According to r2SCAN, monoclinic Mg4Ti2Ta3N9 (space group #12) has a smallest eigenvalue of the plasma frequency tensor of 2.66 eV, an ωp,mid/ωp,max (principal values) of 0.65, a fraction of incident solar radiation absorbed by a flat surface of 54 %, a T_vis (daylight, 200 nm thick film) of 5 %, a localised surface plasmon Q factor (−ε1/ε2) for 555 nm light of 0.00 and a R at 555 nm of 12 %.
According to r2SCAN, Sr2PbNbO6 (space group P21/c) (wavelength: 633, thickness: 10) has a smallest eigenvalue of the plasma frequency tensor of 2.45 eV, an ωp,mid/ωp,max (principal values) of 0.99, a width of the transparency window above the lowest plasmon of 1.16 eV, a R at 633 nm of 17 %, a localised surface plasmon Q factor (−ε1/ε2) for 633 nm light of 0.00 and a L* of 55.
At the r2SCAN level, cubic Li5Be12Al12 (space group #217) (wavelength: 1240, thickness: 10) shows a smallest eigenvalue of the plasma frequency tensor of 3.75 eV, an ωp,mid/ωp,max (principal values) of 1, a R at 1240 nm of 67 %, a localised surface plasmon Q factor (−ε1/ε2) for 1240 nm light of 0.00, a L* of 85 and a CIELAB red–green component of -1.
At the r2SCAN level, Be12SiB6 (space group Pmm2) shows a smallest eigenvalue of the plasma frequency tensor of 3.91 eV, an ωp,mid/ωp,max (principal values) of 0.97, a fraction of incident solar radiation absorbed by a flat surface of 45 %, a T_vis (daylight, 10 nm thick film) of 84 %, a localised surface plasmon Q factor (−ε1/ε2) for 633 nm light of 1.16 and a R at 633 nm of 56 %.
At the r2SCAN level, orthorhombic MgHf2N3 (space group #71) shows a smallest eigenvalue of the plasma frequency tensor of 4.58 eV, an ωp,mid/ωp,max (principal values) of 0.88, a fraction of incident solar radiation absorbed by a flat surface of 44 %, a T_vis (daylight, 200 nm thick film) of 3 %, a localised surface plasmon Q factor (−ε1/ε2) for 555 nm light of 0.00 and a R at 555 nm of 35 %.
According to r2SCAN, tetragonal Sr3Hg2H4 (space group #139) has a smallest eigenvalue of the plasma frequency tensor of 1.73 eV, an ωp,mid/ωp,max (principal values) of 1, a fraction of incident solar radiation absorbed by a flat surface of 61 %, a T_vis (daylight, 200 nm thick film) of 0.00 %, a localised surface plasmon Q factor (−ε1/ε2) for 555 nm light of 0.00 and a R at 555 nm of 46 %.
At the r2SCAN level, rutile TaO2 shows a smallest eigenvalue of the plasma frequency tensor of 2.97 eV, an ωp,mid/ωp,max (principal values) of 0.40, a fraction of incident solar radiation absorbed by a flat surface of 53 % and a T_vis (daylight, 20 nm thick film) of 77 %.
At the r2SCAN level, tetragonal CsNa2As4 (space group #123) shows a smallest eigenvalue of the plasma frequency tensor of 0.55 eV, an ωp,mid/ωp,max (principal values) of 1, a fraction of incident solar radiation absorbed by a flat surface of 29 %, a T_vis (daylight, 10 nm thick film) of 66 %, a localised surface plasmon Q factor (−ε1/ε2) for 555 nm light of 7.26 and a R at 555 nm of 69 %.
At the r2SCAN level, Na3Mo4O12 (space group Im-3) shows a smallest eigenvalue of the plasma frequency tensor of 4.84 eV, an ωp,mid/ωp,max (principal values) of 1, a fraction of incident solar radiation absorbed by a flat surface of 41 %, a T_vis (daylight, 10 nm thick film) of 97 %, a localised surface plasmon Q factor (−ε1/ε2) for 633 nm light of 1.20 and a R at 633 nm of 51 %.
According to r2SCAN+rVV10, monoclinic Ba2PbInO6 (space group #12) has a smallest eigenvalue of the plasma frequency tensor of 1.73 eV, an ωp,mid/ωp,max (principal values) of 0.95, a fraction of incident solar radiation absorbed by a flat surface of 76 %, a T_vis (daylight, 200 nm thick film) of 17 %, a localised surface plasmon Q factor (−ε1/ε2) for 555 nm light of 0.00 and a R at 555 nm of 9 %.
According to r2SCAN+rVV10, ZrN (space group P63/mmc) has a smallest eigenvalue of the plasma frequency tensor of 3.49 eV, an ωp,mid/ωp,max (principal values) of 0.54, a fraction of incident solar radiation absorbed by a flat surface of 32 %, a T_vis (daylight, 10 nm thick film) of 41 %, a localised surface plasmon Q factor (−ε1/ε2) for 633 nm light of 1.02 and a R at 633 nm of 74 %.
According to r2SCAN, CaYHf2N4 (space group R-3m) has a smallest eigenvalue of the plasma frequency tensor of 3.02 eV, an ωp,mid/ωp,max (principal values) of 1, a fraction of incident solar radiation absorbed by a flat surface of 52 %, a T_vis (daylight, 10 nm thick film) of 94 %, a localised surface plasmon Q factor (−ε1/ε2) for 633 nm light of 0.00 and a R at 633 nm of 16 %.
At the r2SCAN+rVV10 level, rhombohedral Ti4Ge2N7 (space group #166) shows a smallest eigenvalue of the plasma frequency tensor of 0.28 eV, an ωp,mid/ωp,max (principal values) of 1, a fraction of incident solar radiation absorbed by a flat surface of 48 %, a T_vis (daylight, 10 nm thick film) of 79 %, a localised surface plasmon Q factor (−ε1/ε2) for 633 nm light of 0.00 and a R at 633 nm of 14 %.
At the r2SCAN level, orthorhombic Ca8Mg2NiPt (space group #44) (wavelength: 633, thickness: 10) shows a smallest eigenvalue of the plasma frequency tensor of 2.36 eV, an ωp,mid/ωp,max (principal values) of 0.97, a R at 633 nm of 72 %, a localised surface plasmon Q factor (−ε1/ε2) for 633 nm light of 1.23, a L* of 87 and a CIELAB red–green component of -2.
At the r2SCAN level, rhombohedral MgSn6O12 (space group #148) shows a smallest eigenvalue of the plasma frequency tensor of 2.32 eV, an ωp,mid/ωp,max (principal values) of 1, a fraction of incident solar radiation absorbed by a flat surface of 68 %, a T_vis (daylight, 10 nm thick film) of 96 %, a localised surface plasmon Q factor (−ε1/ε2) for 633 nm light of 0.00 and a R at 633 nm of 4 %.
At the r2SCAN+rVV10 level, trigonal Ca2Y3Te4F2 (space group #164) shows a smallest eigenvalue of the plasma frequency tensor of 1.15 eV, an ωp,mid/ωp,max (principal values) of 1, a fraction of incident solar radiation absorbed by a flat surface of 51 %, a T_vis (daylight, 200 nm thick film) of 11 %, a localised surface plasmon Q factor (−ε1/ε2) for 555 nm light of 0.00 and a R at 555 nm of 7 %.
At the r2SCAN level, cubic CaNd3Te4 (space group #221) shows a smallest eigenvalue of the plasma frequency tensor of 4.89 eV, an ωp,mid/ωp,max (principal values) of 1, a fraction of incident solar radiation absorbed by a flat surface of 51 %, a T_vis (daylight, 10 nm thick film) of 86 %, a localised surface plasmon Q factor (−ε1/ε2) for 633 nm light of 0.00 and a R at 633 nm of 15 %.
At the r2SCAN+rVV10 level, Zr3BeAlC4 (space group R3m) shows a smallest eigenvalue of the plasma frequency tensor of 1.92 eV, an ωp,mid/ωp,max (principal values) of 1, a fraction of incident solar radiation absorbed by a flat surface of 57 %, a T_vis (daylight, 10 nm thick film) of 51 %, a localised surface plasmon Q factor (−ε1/ε2) for 633 nm light of 0.00 and a R at 633 nm of 37 %.
According to r2SCAN, monoclinic Mn3SbTe2 (space group #8) (wavelength: 633, thickness: 10) has a smallest eigenvalue of the plasma frequency tensor of 0.14 eV, an ωp,mid/ωp,max (principal values) of 0.54, a R at 633 nm of 28 %, a localised surface plasmon Q factor (−ε1/ε2) for 633 nm light of 0.00, a L* of 60 and a CIELAB red–green component of 2.
At the r2SCAN+rVV10 level, tetragonal SrCuPH (space group #129) shows a smallest eigenvalue of the plasma frequency tensor of 1.18 eV, an ωp,mid/ωp,max (principal values) of 1, a fraction of incident solar radiation absorbed by a flat surface of 60 %, a T_vis (daylight, 10 nm thick film) of 65 %, a localised surface plasmon Q factor (−ε1/ε2) for 1064 nm light of 4.13 and a R at 1064 nm of 65 %.
At the r2SCAN level, orthorhombic K2Li2Ba4Ag4Po3Te9 (space group #25) (wavelength: 633, thickness: 10) shows a smallest eigenvalue of the plasma frequency tensor of 0.03 eV, an ωp,mid/ωp,max (principal values) of 0.99, a width of the transparency window above the lowest plasmon of 0.19 eV, a R at 633 nm of 48 %, a localised surface plasmon Q factor (−ε1/ε2) for 633 nm light of 0.00 and a L* of 50.
According to PBEsol, V2CoNi (space group P4/mmm) (wavelength: 1000, thickness: 10) has a smallest eigenvalue of the plasma frequency tensor of 5.96 eV, an ωp,mid/ωp,max (principal values) of 0.98, a R at 1000 nm of 69 %, a localised surface plasmon Q factor (−ε1/ε2) for 1000 nm light of 0.06, a L* of 84 and a CIELAB red–green component of -1.
According to r2SCAN, hexagonal KMo3S3 (space group #176) has a smallest eigenvalue of the plasma frequency tensor of 0.03 eV, an ωp,mid/ωp,max (principal values) of 0.01, a fraction of incident solar radiation absorbed by a flat surface of 65 %, a T_vis (daylight, 200 nm thick film) of 6 %, a localised surface plasmon Q factor (−ε1/ε2) for 555 nm light of 0.00 and a R at 555 nm of 35 %.
According to r2SCAN, rhombohedral MgSc3CrZr3N8 (space group #166) (wavelength: 633, thickness: 10) has a smallest eigenvalue of the plasma frequency tensor of 4.07 eV, an ωp,mid/ωp,max (principal values) of 0.99, a width of the transparency window above the lowest plasmon of 0.00 eV, a R at 633 nm of 8 %, a localised surface plasmon Q factor (−ε1/ε2) for 633 nm light of 0.00 and a L* of 42.